| Crystal | Space group | System | Method | Remark | Result |
|---|---|---|---|---|---|
| short-circuited W(110)/ZrO₂(001)/W(110) capacitor with a polar Pca2_1 film | - | 8 cation planes thick, bcc W strained to fit the film, abrupt single-domain model, polarization counted from cubic fluorite, with 1/2 N added for each outermost cation at its top interface, at the bottom electrode | r²SCAN+rVV10 | this method missed its lab check; includes any change in the interface's bonding | change in the electron barrier on polarization switching (pointing away from the electrode minus toward it) -0.35 eV; effective screening length -0.028 Å |
| amorphous In-Ga-Zn oxide (In:Ga:Zn = 1:3:2) | - | O atom (bonded to 1 In and 2 Ga; 2.86 Å from the defect) at an O vacancy (charge +2; the missing O was bonded to 2 Ga and 1 Zn; nearest metals Ga at 1.9 Å, Zn at 2.1 Å, Ga at 2.6 Å, Ga at 3.2 Å and Zn at 3.3 Å) | HSE06 on r²SCAN geometries | such values missed their lab check; a learned potential made the glass | quadrupole coupling C_Q of ¹⁷O 5.27 MHz |
| atomic O on O-precovered Rh(211) (7.9 O/nm²) | - | surface cell area 1.78 nm² | RPBE//rev-vdW-DF2 | the same calculation in rev-vdW-DF2 missed its lab check on clean surfaces; the layer rearranges into a higher form than its reference, and a lower one may exist; the clean surface's cell may differ in width | change in adsorption energy from the clean surface (positive if weaker) 1.05 eV |
| θ-aluminium oxide | C2/m | Ga_Al–Si_Al complex, charge 0, spin 1/2, on the Al site with 4 O at a mean 1.77 Å and the Al site with 4 O at a mean 1.77 Å, about C1 symmetry, nucleus: O with 1 Si at 1.72 Å and 3 Al at 1.99 to 2.13 Å, 1.72 Å from the atom with the most spin | r²SCAN on HSE06 geometries | this charge is never the stable one | quadrupole coupling eQVzz/h of ¹⁷O -3.33 MHz; net spin on the atom (in its Voronoi cell) 0.060 electrons |